Simulation summary

An O atom (bonded to 3 Ga at 1.84 to 1.92 Å) in amorphous Ga2O3 (defect-free, quenched sample 5) was studied in HSE06 on r2SCAN geometries (remark: such values missed their lab check; a learned potential made the glass), where its ¹⁷O C_Q equals 6.63 MHz. An O atom (bonded to 4 Zn; 3.49 Å from the defect) at an O vacancy (charge 0; the missing O was bonded to 1 In and 3 Zn; nearest metals Zn at 1.7 Å, In at 1.8 Å, Zn at 2.1 Å, Zn at 2.2 Å and Zn at 3.2 Å) in indium zinc oxide (amorphous, 1 In per 5 Zn) was studied in HSE06 on r2SCAN geometries (remark: such values missed their lab check; a learned potential made the glass; includes a lasting rearrangement of the glass), where its ¹⁷O C_Q equals 3.18 MHz. An O atom (bonded to 3 In and 1 Ga at 1.87 to 2.46 Å) in indium gallium oxide (amorphous, 3 In per 1 Ga) (defect-free, melt-quenched sample 7) was studied in DFT (r2SCAN) (remark: such values missed their lab check; a learned potential made the glass; the sign means little, as η is near 1), where its ¹⁷O C_Q equals -2.58 MHz and its asymmetry parameter η of the electric field gradient tensor equals 0.97. Within LAK on r2SCAN geometries, an O atom (bonded to 2 Ga and 2 Zn; 3.86 Å from the defect) at interstitial H (charge +1; as a hydroxyl; nearest metals Zn at 2.5 Å, Ga at 2.5 Å, Zn at 2.6 Å, Zn at 2.9 Å and Zn at 3.1 Å) in gallium zinc oxide (amorphous, 1 Ga per 2 Zn) (remark: such values missed their lab check; a learned potential made the glass) is found to have a ¹⁷O C_Q of -3.14 MHz.